We ran SCAN on a 2D sheet of GaInSe2 (space group R3m) (3-layer) (remark: doubtful) and found that its ionization energy is 5.28 eV. We ran PBE on a CsCl-type CoSi(110) slab (7.8 Å thick) and found that its D(E) averaged from about 0.2 eV below to about 0.2 eV above EF is 0.602 states/eV per atom, its spin polarization near the Fermi level is 7.69 % and its largest atomic spin magnetic moment is 0.464 μB. We ran r2SCAN on a neutral Ti-site vacancy in C5Hf4Ti (space group R-3m) (40-site supercell) and found that its D(E) averaged from about 0.4 eV below to about 0.4 eV above EF is 0.236 states/eV per atom. When a neutral O-site vacancy (site 4 of 4) in a sheet of O5S3W4 (36-site supercell) is calculated with PBE (remark: doubtful), the ionization energy is 5.12 eV.